1. cubic Na₂Se in Fm3̄m, with the lattice vectors of Na₂S: GGA-PBEsol average nearest-neighbour interatomic distance 2.819 Å, avg. NN distance at the Se site (8 neighbors) 2.819 Å
2. cubic RuCu₂Al in F4̄3m, with the lattice vectors of NiCu₂Al: GGA-PBEsol average nearest-neighbour interatomic distance 2.469 Å, avg. NN distance at the Ru site (8 neighbors) 2.469 Å
3. trigonal SrAs₂O₆ in P3̄1m, with the lattice vectors of SrSb₂O₆: GGA-PBEsol average nearest-neighbour interatomic distance 2.020 Å, avg. NN distance at the As site (6 neighbors) 1.940 Å
4. trigonal PtCuAl₃ in P3m1, with the lattice vectors of CoCuAl₃: GGA-PBEsol average nearest-neighbour interatomic distance 2.399 Å, avg. NN distance at the Pt site (11 neighbors) 2.566 Å
5. trigonal CuAl₂ in P3̄m1, with the lattice vectors of NiAl₂: GGA-PBEsol average nearest-neighbour interatomic distance 2.498 Å, avg. NN distance at the Cu site (6 neighbors) 2.498 Å
6. rocksalt MgS, shear strain of +1.5% between the [110] and [001] directions: GGA-PBEsol average nearest-neighbour interatomic distance 2.591 Å, shortest Mg–X distance (X in the first shell) 2.591 Å, maximum first-shell bond length around magnesium 2.591 Å
7. orthorhombic TaAl₂ in Fmmm, with the lattice vectors of TaW₂: GGA-PBEsol average nearest-neighbour interatomic distance 2.739 Å, avg. NN distance at the Al site (8 neighbors) 2.767 Å
8. PdS in P42/mmc, on the lattice of PtS: GGA-PBEsol average nearest-neighbour interatomic distance 2.306 Å, avg. NN distance at the Pd site (4 neighbors) 2.306 Å
9. tetragonal Bi₂O₂Se in I4/mmm, (001) plane strained biaxially by +2.25%, remaining dimensions unchanged: GGA-PBEsol average nearest-neighbour interatomic distance 2.536 Å, shortest Bi–X distance (X in the first shell) 2.338 Å, maximum first-shell bond length around bismuth 2.338 Å
10. rhombohedral BeZnSe₂ in R3m, (0001) plane strained biaxially by +1.5%, remaining dimensions unchanged: GGA-PBEsol average nearest-neighbour interatomic distance 2.295 Å, shortest Be–X distance (X in the first shell) 2.220 Å, maximum first-shell bond length around beryllium 2.328 Å
11. wurtzite SiC, (0001) plane strained biaxially by +1.6%, remaining dimensions unchanged: GGA-PBEsol average nearest-neighbour interatomic distance 1.906 Å, shortest C–X distance (X in the first shell) 1.906 Å, maximum first-shell bond length around carbon 1.908 Å
12. α-Sn in Fd3̄m, (001) plane strained biaxially by +3%, remaining dimensions unchanged: GGA-PBEsol average nearest-neighbour interatomic distance 2.889 Å, shortest Sn–X distance (X in the first shell) 2.889 Å, maximum first-shell bond length around tin 2.889 Å
13. rhombohedral TlBiSe₂ in R3̄m, with the lattice vectors of TlBiS₂: GGA-PBEsol average nearest-neighbour interatomic distance 2.933 Å, avg. NN distance at the Se site (6 neighbors) 2.974 Å
14. tetragonal TaVW₂ in P4/mmm, with the lattice vectors of TaNbW₂: GGA-PBEsol average nearest-neighbour interatomic distance 2.777 Å, avg. NN distance at the V site (8 neighbors) 2.777 Å
15. rhombohedral PbCN₂ in R3̄m, with the lattice vectors of CaCN₂: GGA-PBEsol average nearest-neighbour interatomic distance 1.531 Å, avg. NN distance at the Pb site (6 neighbors) 2.451 Å
16. α-GeTe in R3m, (112̄0) plane strained biaxially by +3%, remaining dimensions unchanged: GGA-PBEsol average nearest-neighbour interatomic distance 2.838 Å, shortest Ge–X distance (X in the first shell) 2.838 Å, maximum first-shell bond length around germanium 3.275 Å